First-principles data

When oxygen on the nitrogen site (O_N) in hexagonal Ca₃N [No. 193] (1-in-6 replacement) is calculated with r2SCAN+rVV10, the energy of substitution is -3.41 eV.

We ran HSE06 hybrid DFT on Cd substituting for Zn (site 2 of 2) in Zr4NiZn3 [P4/mmm] (1 in 12) (remark: doubtful: the cells may differ in a second way, such as a distortion that only some of them made, so their differences needn't come from the stated change) and found that its energy of substitution is 0.37 eV.

When scandium on the zirconium site (Sc_Zr) in trigonal Zr₂Sn₂PtS₁₀ [No. 164] (1-in-6 replacement) is calculated with OFR2 (remark: doubtful: it includes the strain energy of another functional's geometry), the energy of substitution is 0.51 eV.

We ran SevenNet-l3i5 (machine-learned potential) on tin on the indium site (Sn_In) (site 3 of 4) in orthorhombic In₄AlP₄As [No. 44] (1-in-12 replacement) and found that its energy of substitution is 0.50 eV.

When aluminum on the germanium site (Al_Ge) (next to 4 Co) in orthorhombic Sr₂RuCo₃Ge₄ [No. 21] (1-in-12 replacement) is calculated with HSE06 hybrid DFT (remark: doubtful: it includes the strain energy of another functional's geometry), the energy of substitution is 0.54 eV.

We ran HSE06 hybrid DFT on beryllium on the zinc site (Be_Zn) in hexagonal ZnSe (1-in-24 replacement) (remark: doubtful: it includes the strain energy of another functional's geometry) and found that its energy of substitution is 0.06 eV.

We ran DFT-LDA on copper on the palladium site (Cu_Pd) in tetragonal LaPdGa₂Al₄ [No. 123] (1-in-4 replacement) (remark: doubtful: it includes the strain energy of another functional's geometry) and found that its energy of substitution is 1.74 eV.

When zirconium on the tin site (Zr_Sn) in chalcopyrite ZnSnP₂ (1-in-8 replacement) is calculated with DFT (PBEsol), the energy of substitution is -0.61 eV.

When yttrium on the hafnium site (Y_Hf) in tetragonal HfZr₂Ru₃ [No. 123] (1-in-4 replacement) is calculated with r2SCAN-L (remark: doubtful: it includes the strain energy of another functional's geometry), the energy of substitution is 0.92 eV.

We ran rVV10 on gallium on the zinc site (Ga_Zn) (12-fold site) in cubic Zr₃Zn₃N [No. 227] (1-in-12 replacement) (remark: doubtful: it includes the strain energy of another functional's geometry) and found that its energy of substitution is -0.35 eV.

When cadmium on the magnesium site (Cd_Mg) in tetragonal MgCuIn₄ [No. 140] (1-in-4 replacement) is calculated with DFT (PBEsol), the energy of substitution is 0.27 eV.

We ran MACE-MPA-0 (machine-learned potential) on phosphorus on the nitrogen site (P_N) (site 2 of 4) in rhombohedral Ga₅N₄As [No. 160] (1-in-16 replacement) and found that its energy of substitution is 2.01 eV.

When antimony on the tin site (Sb_Sn) (site 2 of 3) in orthorhombic MgLa₂Sn₈ [No. 65] (1-in-24 replacement) is calculated with DFT-LDA (remark: doubtful: it includes the strain energy of another functional's geometry), the energy of substitution is -0.18 eV.

When copper on the silicon site (Cu_Si) in orthorhombic Al₂SiO₅ [No. 58] (1-in-4 replacement) is calculated with HSE06 hybrid DFT, the energy of substitution is 10.94 eV.

When Si substituting for Sb (site 3 of 6) in InGa2Sb3 [P3m1] (1 in 18) is calculated with optB86b-vdW (remark: doubtful: it includes the strain energy of another functional's geometry), the energy of substitution is 0.71 eV.

We ran SevenNet-0 (machine-learned potential) on zirconium on the yttrium site (Zr_Y) in trigonal Y₃Pt₂Au₃ [No. 157] (1-in-9 replacement) and found that its energy of substitution is 0.66 eV.

We ran HSE06 hybrid DFT on Bi substituting for As in GaAs [P42/mnm] (1 in 16) and found that its energy of substitution is 1.21 eV.

We ran DFT-LDA on magnesium on the zinc site (Mg_Zn) in monoclinic ZnMoO₄ (1-in-8 replacement) (remark: doubtful: it includes the strain energy of another functional's geometry) and found that its energy of substitution is -2.93 eV.

We ran r2SCAN meta-GGA on mercury on the zinc site (Hg_Zn) in tetragonal Ti₃WZn₂ [No. 123] (1-in-8 replacement) and found that its energy of substitution is 0.32 eV.

When niobium on the tungsten site (Nb_W) in cubic WMn₂Si [No. 225] (1-in-8 replacement) is calculated with PET-OMAD-S (machine-learned potential), the energy of substitution is -0.46 eV.

When carbon on the oxygen site (C_O) (site 1 of 2) in trirutile ZnTa₂O₆ (1-in-24 replacement) is calculated with r2SCAN+D3(BJ), the energy of substitution is 8.49 eV.

When Au substituting for Co in Ta2Co [I4/mcm] (1 in 8) is calculated with DFT (PBEsol), the energy of substitution is 1.05 eV.

When strontium on the indium site (Sr_In) in rhombohedral AgInSe₂ [No. 166] (1-in-7 replacement) is calculated with r2SCAN meta-GGA, the energy of substitution is -2.59 eV.

We ran rev-vdW-DF2 on gold on the bismuth site (Au_Bi) (next to 3 S) in sulphotsumoite (Bi₃Te₂S) (1-in-18 replacement) (remark: doubtful: it includes the strain energy of another functional's geometry) and found that its energy of substitution is 1.57 eV.